Simulation summary

MoCo5 (space group P-62m) was studied in EAM (force field), where its min. optical phonon freq. at Γ (imag. as negative) equals 115.6 cm⁻¹. The (0 1 0) surface of monoclinic Ti3C2O (space group #12) (9.1-Å-thick slab) was studied in BEEF-vdW (remark: doubtful: it includes the strain energy of another functional's geometry), where its surface energy per unit area equals 2.44 J/m². Within DFT (PBEsol), Na2YbCdSb2 (space group Pmc21) (remark: doubtful) is found to have a b-axis lattice constant of 9.129 Å and a c lattice constant of 7.621 Å. Within hybrid DFT (HSE06), monoclinic AlAgSiTe2Se2 (space group #5) is found to have a heat of formation of -0.48 eV per atom. Within DFT (r2SCAN), tetragonal Ru3WGe2 (space group #123) is found to have a density of states N(E) averaged over approximately EF ± 0.4 eV of 0.455 states/eV per atom. Within DFT-LDA, a neutral S-on-Se antisite (site 7 of 7) in In8Se7S (space group P3m1) (48-atom cell, from the pure elements) (remark: doubtful: it includes the strain energy of another functional's geometry) is found to have a formation energy E_f of -0.22 eV. Within PET-MAD-S 1.6 (machine-learned potential), the (11-20) surface of Mg2Cd3STe4 (space group R3m) (8.9 Å film) is found to have a surface energy per unit area of 0.28 J/m². The (1 0 0) surface of tetragonal In2AgAu6 (space group #136) (13.3-Å-thick slab) was studied in DFT (PBEsol), where its mean NN distance equals 2.834 Å, its geometric slab thickness excluding atomic radii equals 12.05 Å and its smallest interatomic separation equals 2.765 Å. A neutral vacancy on the S sublattice (site 2 of 3) in monoclinic Ge8S3Se4Te (space group #6) (32-atom cell, chemical potentials of the pure elements) was studied in DFT-LDA (remark: doubtful: it includes the strain energy of another functional's geometry), where its formation energy E_f equals 2.50 eV. hexagonal GaNiMg (space group #189) was studied in DFT-LDA (remark: doubtful: it includes the strain energy of another functional's geometry), where its heat of formation equals -0.27 eV per atom. Neutral antisite Mo on the Mn sublattice in tetragonal MnMoV2 (space group #123) (32-atom cell, chemical potentials of the pure elements) was studied in PET-OMat-S (machine-learned potential), where its formation energy E_f equals 0.33 eV. tetragonal NpOSe (space group #129) was studied in hybrid DFT (HSE06), where its maximum spin magnetic moment on a single atom equals 3.199 μ_B.